First-principles data

At the r2SCAN level, TlLuP2S6 (P21) shows an average QTAIM atomic volume of Tl of 31.0 Å3, an average QTAIM atomic volume of Lu of 14.2 Å3, an average QTAIM atomic volume of P of 10.7 Å3 and an average QTAIM atomic volume of S of 28.2 Å3. At the r²SCAN+rVV10 level, In₂GeTe₄ (I4̄2m) shows an average QTAIM atomic volume of In of 24.9 Å3, an average QTAIM atomic volume of Ge of 26.4 Å3 and an average QTAIM atomic volume of Te of 43.5 Å3. At the r²SCAN+rVV10 level, Ga₂GeTe₄ (I4̄2m) shows an average QTAIM atomic volume of Ga of 18.6 Å3, an average QTAIM atomic volume of Ge of 25.9 Å3 and an average QTAIM atomic volume of Te of 41.3 Å3. At the r²SCAN+rVV10 level, Hg₃MnTe₄ (P4̄3m) shows an average QTAIM atomic volume of Hg of 29.7 Å3, an average QTAIM atomic volume of Mn of 17.7 Å3 and an average QTAIM atomic volume of Te of 40.9 Å3. At the r2SCAN level, Ta3W (Cmmm) shows an average QTAIM atomic volume of Ta of 17.1 Å3 and an average QTAIM atomic volume of W of 18.4 Å3. According to r²SCAN+U, RbCu2SnF8 (P-1) has an average QTAIM atomic volume of Rb of 25.7 Å3, an average QTAIM atomic volume of Cu of 12.6 Å3, an average QTAIM atomic volume of Sn of 9.3 Å3 and an average QTAIM atomic volume of F of 15.5 Å3. At the r²SCAN+U level, NaMoP₂O₇ (P2₁/c) shows an average QTAIM atomic volume of Na of 9.3 Å3, an average QTAIM atomic volume of Mo of 12.5 Å3, an average QTAIM atomic volume of P of 2.8 Å3 and an average QTAIM atomic volume of O of 15.8 Å3. According to r2SCAN, ZrTiIr₂As₂ (Pm) has an average QTAIM atomic volume of Zr of 13.6 Å3, an average QTAIM atomic volume of Ti of 10.3 Å3, an average QTAIM atomic volume of Ir of 22.5 Å3 and an average QTAIM atomic volume of As of 19.9 Å3. At the r2SCAN level, NaEuP₂O₇ (P2₁/c) shows an average QTAIM atomic volume of Na of 8.3 Å3, an average QTAIM atomic volume of Eu of 15.2 Å3, an average QTAIM atomic volume of P of 2.8 Å3 and an average QTAIM atomic volume of O of 15.6 Å3. According to r²SCAN+rVV10, AuTeSe₄ (C2/m) has an average QTAIM atomic volume of Au of 23.4 Å3, an average QTAIM atomic volume of Te of 29.3 Å3 and an average QTAIM atomic volume of Se of 25.4 Å3. At the r2SCAN level, BaNiIr₂ (R3m) shows an average QTAIM atomic volume of Ba of 27.9 Å3, an average QTAIM atomic volume of Ni of 15.3 Å3 and an average QTAIM atomic volume of Ir of 23.6 Å3. At the r²SCAN+rVV10 level, TlEu2S3 (P-3m1) shows an average QTAIM atomic volume of Tl of 30.5 Å3, an average QTAIM atomic volume of Eu of 18.7 Å3 and an average QTAIM atomic volume of S of 30.4 Å3. According to r2SCAN, Ta₆RhPd (Pm3̄) has an average QTAIM atomic volume of Ta of 16.0 Å3, an average QTAIM atomic volume of Rh of 20.6 Å3 and an average QTAIM atomic volume of Pd of 19.9 Å3. According to r2SCAN, NiCu (P3̄m1) has an average QTAIM atomic volume of Ni of 10.9 Å3 and an average QTAIM atomic volume of Cu of 11.1 Å3. At the r²SCAN+U level, Cs₂UBr₅F (Cm) shows an average QTAIM atomic volume of Cs of 41.0 Å3, an average QTAIM atomic volume of U of 19.6 Å3, an average QTAIM atomic volume of Br of 42.3 Å3 and an average QTAIM atomic volume of F of 19.2 Å3. At the r²SCAN+rVV10 level, Bi₂Te₂Se (P2₁/m) shows an average QTAIM atomic volume of Bi of 26.9 Å3, an average QTAIM atomic volume of Te of 39.0 Å3 and an average QTAIM atomic volume of Se of 33.3 Å3.